Simulation summary

When gaseous Zr(vinyl)Cl3 (name: trichloro(vinyl)zirconium) is calculated with ωB97X-D3(BJ), the Zr–C interatomic distance (central atom to ligand) is 2.142 angstrom, the shortest center-to-ligand Zr-Cl distance is 2.323 angstrom, the maximum centre-to-ligand Zr–Cl distance is 2.340 angstrom, the smallest angle between Zr–C and Zr–Cl bonds at the same Zr atom is 107 deg, the largest carbon–zirconium–chlorine bond angle is 110 deg and the minimum Cl-Zr-Cl angle is 108 deg.
We ran PBEsol on HSE06 geometries on Au on Si's site next to C on Si's site in diamond cubic Si (Fd-3m) (charge -1, spin 1, about C3v symmetry, nucleus: Au with 1 C at 2.26 Å and 3 Si at 2.46 to 2.47 Å, part of the defect and with the most spin) and found that its site spin magnetisation (Voronoi-cell integration) is 0.320 electrons.
When a Zn atom (bonded to 4 O; 2.55 Å from the defect) at an O vacancy holding one H (charge +1; as H on metal; the missing O was bonded to 4 Zn; nearest metals Zn at 2.1 Å, Zn at 2.3 Å, Zn at 2.4 Å, Zn at 2.6 Å and Zn at 3.3 Å) in non-crystalline In–Ga–Zn oxide with [In]:[Ga]:[Zn] = 1:1:4 is calculated with HSE06 on r²SCAN geometries (remark: such values missed their lab check; a learned potential made the glass; includes a lasting rearrangement of the glass), the ⁶⁷Zn quadrupole coupling C_Q (eQV_zz/h) is 20.3 MHz.
When an O atom (bonded to 2 In and 1 Ga; 2.87 Å from the defect) at an O vacancy holding two H (charge 0; as two H on metals; the missing O was bonded to 2 In and 1 Zn; nearest metals In at 2.1 Å, In at 2.1 Å, Zn at 2.2 Å, In at 3.2 Å and Zn at 3.2 Å) in non-crystalline In–Ga–Zn oxide with [In]:[Ga]:[Zn] = 5:1:3 is calculated with DFT (r2SCAN) (remark: such values missed their lab check; a learned potential made the glass; the sign means little, as η is near 1), the ¹⁷O quadrupolar coupling constant C_Q is 3.98 MHz and the asymmetry η_Q of the quadrupole coupling tensor is 0.94.
When RuF₂(CO)₄⁺ → F⁺ + RuF(CO)₄ in the gas phase is calculated with ωB97M-V//ωB97X-D3(BJ) (remark: not checked against measurements), the dissociation energy at 0 K is 12.25 eV.
We ran transition-state theory on ωB97M-V//r²SCAN+rVV10 on the reaction C4H10N* + H* → BuNH2 at a full inhibitor layer of butylamine (bound by BuNH2 + OH* → C4H10N* + H2O; 4.2 per nm²) on amorphous HfO₂ with 6.7 OH per 100 Å² of surface (1.19 nm² cell) (remark: r2SCAN+rVV10 missed its lab check on layers' densities and losses; one patch of a glass that a learned potential made) and found that its forward activation energy from the Arrhenius equation at 250 °C is 0.73 eV, its log10[k₊ (s⁻¹)] for the forward reaction at 250 °C is 5.6, its log10(k_rev/s⁻¹) at 250 °C is 8.2, its Arrhenius activation energy for desorption of the gaseous product at 250 °C is 0.89 eV and its log10 k in s⁻¹ for the product desorption step at 250 °C is 9.5.
We ran r²SCAN + Landauer transport on nitrogen incorporated interstitially at a Σ = 5 symmetric tilt boundary ((310) boundary plane, [001] rotation axis) in RuAl with the CsCl structure (3.55 solute atoms per nm²) (remark: this method missed its lab check on pure metals' clean boundaries; may not be converged) and found that its solute-induced increase in specific grain boundary resistance is 0.71 fΩ m², its resistance–area product (RA) is 3.10 fΩ m², its mean electron reflection probability is 80.2 % and its Landauer conductance per unit area is 0.2589 ×10¹⁵ S/m².
When a Si vacancy near the interface of SiO2 on the polar faces of 4H-SiC (model 4) (3.8 Å into the 4H-SiC from interface 2, the C face, (000-1), of 4H-SiC against SiO2, at a site bonded to 4 C) is calculated with hybrid DFT (HSE06) (remark: one site in one model; this method missed its lab check), the E(-1/-2) − E_V in terms of the 4H-SiC valence band edge is 2.34 eV, the energy of the 4H-SiC CBM above the -1/-2 transition level is 0.79 eV, the (-1/-2) charge transition level above the a-SiO₂ VBM is 4.86 eV, the CTL (-1/-2) depth below the a-SiO₂ CBM is 2.62 eV, the E(-2/-3) − E_V in terms of the 4H-SiC valence band edge is 2.79 eV and the energy of the 4H-SiC CBM above the -2/-3 transition level is 0.35 eV.
We ran DFT (r2SCAN) on a single F atom inserted into amorphous Ti₃₅Si₂₂N₄₃ (in one cell, at the highest saddle of the easiest endless path, with nearby atoms Si 1.76, Ti 1.98, N 2.30 Å away, without zero-point energy) (remark: not checked against measurements; for H in metallic glasses such barriers are mostly above the measured ones; a learned potential made the glass) and found that its overall activation barrier per atom for permeation from F₂ in the gas phase is -1.99 eV.
When (Al, Mo) co-doped monoclinic ZrO₂ (P21/c) with 12.5% Al and 6.25% Mo on the cation sites (stress-free, one quasi-random Zr26Al4Mo2O64 cell) is calculated with hybrid DFT (HSE06) (remark: not checked against measurements; the monoclinic phase is strongly distorted), the computed band-gap energy (counting any defect levels) is 3.74 eV.
We ran transition-state theory on r²SCAN+rVV10 on tetrakis(dimethylamido)molybdenum adsorbed on amorphous MoO3 with 4.1 OH per nm² (a model of molybdenum's native oxide) (1.46 nm² cell) (remark: not checked against measurements; one patch of a glass that a learned potential made) and found that its Arrhenius parameter E_a of molecular desorption at 250 °C is 3.36 eV, its lg(A/s⁻¹) for desorption of the undissociated molecule, T = 250 °C is 19.7, its 150 °C rate constant for desorption as the intact molecule, as log10(k/s⁻¹) is -20.3, its 250 °C rate constant for desorption as the intact molecule, as log10(k/s⁻¹) is -12.7, its 350 °C rate constant for desorption as the intact molecule, as log10(k/s⁻¹) is -7.5 and its 450 °C rate constant for desorption as the intact molecule, as log10(k/s⁻¹) is -3.7.
When interstitial potassium (Kᵢ) in α-quartz silica (net spin 1 μB at charge 0 and 0 μB at charge -1, in a metastable form at charge 0) is calculated with r²SCAN + one-dimensional multiphonon theory with HSE06 coupling (remark: one charge is never the lowest (negative U); other routes probably dominate; such values missed their lab check badly, and real capture can be far faster), the direct nonradiative multiphonon hole capture cross section at T = 300 K, initial charge state -1 is 2.1e-21 cm².